monoclinic Cr₂MgO₇ (P2₁) was studied in r²SCAN, where its ΔE(VB1–VB2) equals 0.02 eV. orthorhombic Cl₃KMg (Pnma) was studied in r²SCAN, where its ΔE(VB1–VB2) equals 0.00 eV. triclinic C₃₂H₃₆Br₂N₄ (P1̄) was studied in r²SCAN+rVV10, where its ΔE(VB1–VB2) equals 0.14 eV. C6H8CaO7 (C2/m) was studied in r²SCAN+rVV10, where its ΔE(VB1–VB2) equals 0.16 eV. Within r²SCAN, tetragonal LiO₃RbZn₂ (P4₂/mnm) is found to have a ΔE(VB1–VB2) of 0.00 eV. Within r²SCAN+rVV10, triclinic C₁₄H₁₄O₂ (P1̄) is found to have a ΔE(VB1–VB2) of 0.13 eV. trigonal As₂CeF₂O₆ (P3̄m1) was studied in r²SCAN+rVV10, where its ΔE(VB1–VB2) equals 0.31 eV. hexagonal ordered GaTe₀.₂₅Se₀.₇₅ (P6₃mc) was studied in r²SCAN+rVV10, where its ΔE(VB1–VB2) equals 0.00 eV. Within r²SCAN+rVV10, monoclinic AcClS (P2₁/c) is found to have a ΔE(VB1–VB2) of 0.00 eV. monoclinic Ca₂Cl₂O₈S₂ (C2/m) was studied in r²SCAN, where its ΔE(VB1–VB2) equals 0.11 eV. Within r²SCAN+rVV10, Ba3Sc2Bi4 (C2/m) is found to have a ΔE(VB1–VB2) of 0.02 eV. trigonal Cl₆CsInPb (P312) was studied in r²SCAN+rVV10, where its ΔE(VB1–VB2) equals 0.71 eV. Within r²SCAN+rVV10, triclinic C₃₂H₁₆Cl₂GeN₈ (P1̄) is found to have a ΔE(VB1–VB2) of 1.11 eV. cubic AgBi₅S₈ (F4̄3m) was studied in r²SCAN+rVV10, where its ΔE(VB1–VB2) equals 0.07 eV. rhombohedral Cl₆KNa₂Y (R3) was studied in r²SCAN+rVV10, where its ΔE(VB1–VB2) equals 0.00 eV. Within r²SCAN, orthorhombic O₂Si (Pmmn) is found to have a ΔE(VB1–VB2) of 0.00 eV. Within r²SCAN+rVV10, Mg(H2SO4)2(HSO4)2 (P21/c) is found to have a ΔE(VB1–VB2) of 0.00 eV. cubic BeCoGaTi (F4̄3m) was studied in r²SCAN, where its ΔE(VB1–VB2) equals 0.00 eV. orthorhombic CaI₃Tl (Cmcm) was studied in r²SCAN+rVV10, where its ΔE(VB1–VB2) equals 0.00 eV. monoclinic C₈H₁₀I₂ (C2/c) was studied in r²SCAN+rVV10, where its ΔE(VB1–VB2) equals 0.01 eV. Within r²SCAN, monoclinic C₃N₃OTl (C2/c) is found to have a ΔE(VB1–VB2) of 0.34 eV. Within r²SCAN, rhombohedral O₃Sc₂ (R3̄c) is found to have a ΔE(VB1–VB2) of 0.00 eV. orthorhombic AlRb₃Sb₂ (Ibam) was studied in r²SCAN+rVV10, where its ΔE(VB1–VB2) equals 0.17 eV. anglesite (PbSO4) (Pnma) was studied in r²SCAN, where its ΔE(VB1–VB2) equals 0.01 eV.